Calculated properties

Calculations on Pb₄SSeTe₂ in C2 with HSE06 yield a formation energy of -0.49 eV/atom. Calculations on TaW₆Nb in P4/mmm with vdW-DF3-opt1 yield a formation energy of -0.08 eV/atom.